Formula; Symmetry; Case; Method; Remark; Result
W3MoO12; I4mm; +1% uniaxial strain along [110]; PET-OMat-S (machine-learned potential); -; "strain energy per atom 0.957 meV per atom; stress along the uniaxial loading direction (positive for tension) 2.133 GPa"
SnSi3; P3m1; -0.8% uniaxial strain along [11-20]; GFN1-xTB (tight binding); without LO-TO splitting; highest Γ-point phonon frequency 449 cm⁻¹
ReMoTa2S8; Cm; +2.4% (100) biaxial strain; PBEsol; doubtful; DOS near E_F (about ±0.4 eV) 0.233 states/eV per atom
Sn2Ni2Cu3Ag; R3m; P = 10 GPa; PET-OMat-S (machine-learned potential); -; V/N 14 Å^3/atom